Calculated properties

1. Ca2MgZnN [#123]: SevenNet-l3i5 (machine-learned potential) bulk modulus 56 GPa
2. BaTa4C6 [P4/mmm]: r2SCAN meta-GGA bulk modulus 176 GPa
3. SrTiF6 [Fm-3m]: PET-OMat-S (machine-learned potential) bulk modulus 50 GPa
4. KBaAs [#216]: DFT-LDA bulk modulus 27 GPa
5. SeO2 [P42/mnm]: rev-vdW-DF2 bulk modulus 162 GPa
6. BaAuZn2Pb [#107], at the lattice parameters of BaAuZn2Ge: DFT (PBEsol) bulk modulus 104 GPa
7. BaSiOSe2 [#19]: r2SCAN meta-GGA bulk modulus 28 GPa
8. NiMn2TiO6 [#146]: r2SCAN meta-GGA bulk modulus 200 GPa
9. Sc3Ir2Zn [P4/mmm]: r2SCAN meta-GGA bulk modulus 131 GPa
10. Ti3GeO [#221], at the lattice parameters of Ti3PbO: HSE06 hybrid DFT (remark: doubtful) bulk modulus 31 GPa
11. Ni7Cu3 [#12]: MACE-MPA-0 (machine-learned potential) bulk modulus 174 GPa
12. MnFe2Zn3 [#65]: PET-OMat-S (machine-learned potential) bulk modulus 104 GPa